Simulation summary

Formula	Space group	System	experiment	Theory	Computed bandgap energy [eV]
Ni<sub>4</sub>Ti<sub>2</sub>ZrHfGe<sub>4</sub>	Pm, monoclinic	-	-	r²SCAN+rVV10	0.75
coesite (SiO2)	C2/c	-1.2% biaxial strain in the (100) plane	unstrained SiO2 (phase not stated): band gap = 9.0 eV (indirect)	r²SCAN+D3(BJ)	6.62
In2Si2O7	C2/m	-	-	HSE06	4.74
PdBaO<sub>3</sub>	P6<sub>3</sub>mc, hexagonal	[11-20] axis strained uniaxially by +2.4%	-	B3PW91	3.59
MgZrIrCo	F-43m	-	-	HISS	0.00
Ca<sub>3</sub>SeSiC<sub>2</sub>	Cmmm, orthorhombic	-	-	PBEsol	0.73
Y<sub>2</sub>LuLaO<sub>6</sub>	Pm, monoclinic	-	-	r²SCAN0	6.50
TiTaMo2	F-43m	-	-	HISS+SOC	0.00